C14 Be2W (P63/mmc), neutral Be-on-W antisite, 36-atom cell | r2SCAN | average outward displacement of the defect's nearest neighbors: 0.012 angstrom | maximum displacement of a host atom from its unrelaxed position: 0.044 angstrom